Crystal, Space group, Case, Method, Remark, Electron band mass [m0]
ordered In0.5Ga0.5S, P63mc, "sheet, 3 ML", r2SCAN+D4, -, 0.22
SrCaZnP2, Cmc21, -, SCAN+rVV10, -, 0.34
Cs2Tl3I5, C2/m, -, PBEsol, -, 0.83
BeAg2SiSe4, I-4, -, MVS, -, 0.22
ordered GeS0.25Se0.75, Cmc21, "sheet, 1L", r2SCAN+rVV10, doubtful: it relaxed to a cell whose proportions differ from the given one's by over 8%, 0.27
Cs2SnBrI3, Immm, -, HISS, -, 0.17
Al3In2As2Sb3, Cm, -, r2SCAN, -, 0.08
Ga2AlB2P5, Cm, -, r2SCAN, -, 0.34
Rb2TeCl2Br4, I4/m, -, PBEsol, -, 0.43
ordered KPbAs0.5Sb0.5, P3m1, -, LDA, doubtful: the gap is so narrow that the bands may be inverted, 0.26
ordered Mg0.5Hg0.5S, Cm, -, mTASK, -, 0.22
K4Cu2SbBi, Amm2, -, N12, -, 0.20
Sc2BiSbSe6, Cm, -, rVV10, -, 0.42
Sn3ZnO4, Amm2, "sheet, 2 ML", HISS, -, 0.64
BaCu2Sb2Se6, P-1, -, PBEsol, -, 0.39
Sr2CaIn2As4, C2/m, -, HSE06, -, 0.27
MgSnSi2O6, R3, "sheet, 3 ML", r2SCAN+D3(BJ), -, 1.18
ordered Sn0.5Ge0.5Se0.5Te0.5, R3m, -, PBEsol, doubtful: the gap is so narrow that the bands may be inverted, 0.12
Mg2GaBiN4, Pmc21, -, HSE06, -, 0.16
delafossite AgInO2, -, -, HSE06, -, 0.32
IrGeSe, P21, -, r2SCAN, -, 1.13
B4AlSb2PAs2, Imm2, -, SCAN, -, 0.29
Y2CuAgSe4, Pm, -, PBEsol, -, 0.44
ordered TlO3Br0.5Cl0.5, R3m, -, BEEF-vdW, -, 0.91
Cs2Pb2STe2, C2/m, -, PBEsol, -, 0.61
LaSO, Cmce, -, PBEsol, -, 0.63
Ir2Sb2TeS, P21, -, MS2, doubtful, 0.87
ordered W0.5Mo0.5SeTe, Cm, "sheet, 1L", r2SCAN+D3(BJ), -, 0.46
ordered Cu3VS2Te1.5Se0.5, Cm, -, PBEsol, doubtful, 1.33
MgAlInTe4, Ama2, -, WC, -, 0.17
Sb4O7, P-1, -, r2SCAN, -, 0.84
Ti2N2S, Cmc21, -, LDA, -, 0.97